DFT results

DD-r2SCAN gives a substitutional Au impurity at the Si site in α-quartz SiO2 (net spin 0 μB at charge -1 and 1 μB at charge -2) (remark: a lower electronic state was found; one vibration describes it poorly; such values missed their lab check) a Huang-Rhys parameter for charge state -1, from the relaxed geometry of charge state -2 of 110, an effective phonon frequency ħΩ for charge state -1 in the -1/-2 configuration coordinate diagram of 19 meV, a Huang-Rhys parameter for charge state -2, from the relaxed geometry of charge state -1 of 110, an effective phonon frequency ħΩ for charge state -2 in the -1/-2 configuration coordinate diagram of 18 meV and a photoluminescence linewidth at 0 K for recombination of a valence-band hole with the defect in charge state -2 of 0.51 eV.